formula; symmetry; method; remark; ΔH_mix relative to TiPtSn (F-43m) and TiPtPb (F-43m) [meV/atom]
cubic Ti4Pt4SnPb3; P-43m; DFT-PBE; doubtful: it includes the strain energy of another functional's geometry; -0.181
Ti2Pt2SnPb; P-4m2; DFT-PBEsol; -; -0.676